Task: estimate the r²SCAN result for Cu2ZnO4 (space group R3m) (at 600 K).
Answer: frequency at 50% cumulative lattice thermal conductivity for 100 nm grains 83 1/cm and frequency at 90% cumulative lattice thermal conductivity for 100 nm grains 221 1/cm

Task: estimate the r²SCAN with spin–orbit coupling result for free holes in zinc blende CdTe (remark: The undoped crystal's own electrons and holes change the coefficient by 10 μV/K or more up to 10¹⁸ per cm³ at 900 K, and the second set's often at heavier doping and lower temperature too. Those values hang on the gap, and on giving electrons and holes the same relaxation time. r2SCAN usually makes a gap too narrow. HSE06 gives these bands a gap of 1.28 eV).
Answer: Seebeck coefficient α for a doping density of 1e+18/cm³ at 600 K 564 μV K⁻¹, Seebeck coefficient α for a doping density of 1e+19/cm³ at 600 K 367 μV K⁻¹, Seebeck coefficient α for a doping density of 1e+20/cm³ at 600 K 182 μV K⁻¹ and Seebeck coefficient α for a doping density of 1e+21/cm³ at 600 K 64 μV K⁻¹

Task: estimate the r²SCAN+rVV10 result for P2 Rb2 S6 (space group No. 71) (calculated at 300 K).
Answer: median heat-carrier speed in the least thermally conductive direction 1.3 km s⁻¹ and κ-weighted median phonon lifetime for transport along the least conductive direction 7.3 ps

Task: estimate the r²SCAN result for Na1 Nb1 O6 Sr3 (space group No. 167) (calculated at 300 K).
Answer: third- to second-order force ratio F_3/F_2 in percent at classical thermal displacements 17, four-phonon scattering as a percentage of all scattering of heat-carrying phonons 6 and Wigner coherence term as a percentage of total κ_L 12

Task: estimate the r²SCAN+U result for MgMnF4 (space group P21/c) (at 300 K).
Answer: third- to second-order force ratio F_3/F_2 in percent at classical thermal displacements 21, four-phonon scattering as a percentage of all scattering of heat-carrying phonons 11 and Wigner coherence term as a percentage of total κ_L 9

Q: What does HSE06 with spin–orbit coupling give for As2 Cu1 Ga3 Te2 (space group No. 115)?
A: The S (undoped, τ ∝ 1/DOS, 600 K) is -546 μV K⁻¹ and the S (undoped, τ ∝ 1/DOS, 900 K) is -405 μV K⁻¹.

Task: estimate the PBEsol with spin–orbit coupling result for SnTaS2 (space group P63/mmc).
Answer: maximum phonon energy 49 meV

Task: estimate the r²SCAN with spin–orbit coupling result for free holes in Mg3 Mo1 O6 (space group No. 146).
Answer: (S²σ/τ)_max at T = 300 K 17 ×10¹⁰ W/(m K² s), (S²σ/τ)_max at T = 600 K 27 ×10¹⁰ W/(m K² s) and (S²σ/τ)_max at T = 900 K 26 ×10¹⁰ W/(m K² s)